Task: estimate the LAK with a full core hole on r2SCAN geometries result for an O atom (neighbours In at 2.13 Å (which has 5 O), In at 2.22 Å (5 O), In at 2.25 Å (5 O), In at 2.31 Å (6 O); 2.76 Å from the defect) at an O vacancy (charge +2; the missing O was bonded to 3 In; nearest metals In at 2.2 Å, In at 2.2 Å, In at 2.8 Å, In at 3.3 Å and In at 3.6 Å) in amorphous In-Zn oxide (In:Zn = 2:1) (1 eV broadening, energy scale calibrated to ZnO's measured peak) (remark: not checked against measurements; a learned potential made the glass; includes a lasting rearrangement of the glass).
Answer: peak cross-section of the O K-edge absorption (1st of 3 peaks) 1.29 Mb, peak cross-section of the O K-edge absorption (2nd of 3 peaks) 0.54 Mb and peak cross-section of the O K-edge absorption (3rd of 3 peaks) 0.49 Mb

Task: estimate the r2SCAN with a full core hole result for an O atom (of a hydroxyl; neighbours Zn at 1.91 Å (which has 4 O), Zn at 2.01 Å (4 O), Zn at 2.09 Å (5 O); H at 0.993 Å; 0.99 Å from the defect) at interstitial H (charge +1; as a hydroxyl; nearest metals Ga at 2.3 Å, Zn at 2.4 Å, Zn at 2.4 Å, Ga at 2.7 Å and Zn at 2.7 Å) in amorphous In-Ga-Zn-O (In:Ga:Zn = 1:3:2) (1 eV line broadening, absolute energy scale set by the measured peak of ZnO) (remark: not checked against measurements; a learned potential made the glass).
Answer: peak cross-section of the O K-edge absorption (1st of 2 peaks) 1.27 Mb and peak cross-section of the O K-edge absorption (2nd of 2 peaks) 0.35 Mb

Task: estimate the r2SCAN with half a core hole result for an O atom (neighbours Zn at 1.97 Å (which has 5 O), Ga at 1.98 Å (5 O), In at 2.24 Å (5 O), In at 2.41 Å (5 O)) in amorphous In-Ga-Zn-O (In:Ga:Zn = 2:3:1) (quenched structure 4, no defects, broadening of 1 eV, energy axis shifted so the ZnO peak matches experiment) (remark: not checked against measurements; a learned potential made the glass).
Answer: peak cross-section of the O K-edge absorption (1st of 4 peaks) 1.01 Mb, peak cross-section of the O K-edge absorption (2nd of 4 peaks) 0.95 Mb, peak cross-section of the O K-edge absorption (3rd of 4 peaks) 0.84 Mb and peak cross-section of the O K-edge absorption (4th of 4 peaks) 0.54 Mb

Task: estimate the r2SCAN with a full core hole result for an O atom (neighbours Ga at 1.83 Å (which has 5 O), Ga at 1.88 Å (5 O), Zn at 1.91 Å (4 O)) in gallium zinc oxide (amorphous, 2 Ga per 1 Zn) (quenched structure 7, no defects, broadening of 1 eV, energy axis shifted so the ZnO peak matches experiment) (remark: not checked against measurements; a learned potential made the glass).
Answer: peak cross-section of the O K-edge absorption (1st of 2 peaks) 1.25 Mb and peak cross-section of the O K-edge absorption (2nd of 2 peaks) 0.58 Mb

Task: estimate the r2SCAN with a full core hole result for an O atom (neighbours Zn at 1.96 Å (which has 4 O), Zn at 1.99 Å (4 O), In at 2.17 Å (6 O), Zn at 2.21 Å (5 O)) in amorphous In-Zn oxide (In:Zn = 1:2) (defect-free, quenched sample 1, 1 eV broadening, energy scale calibrated to ZnO's measured peak) (remark: not checked against measurements; a learned potential made the glass).
Answer: peak cross-section of the O K-edge absorption (1st of 4 peaks) 0.94 Mb, peak cross-section of the O K-edge absorption (2nd of 4 peaks) 0.86 Mb, peak cross-section of the O K-edge absorption (3rd of 4 peaks) 0.52 Mb and peak cross-section of the O K-edge absorption (4th of 4 peaks) 0.37 Mb